DFT results

Al<sub>3</sub>Sc (Pm-3m), iron at the scandium position
functional: RPBE
local magnetic moment of the Fe defect atom along the cell's: 2.41 μB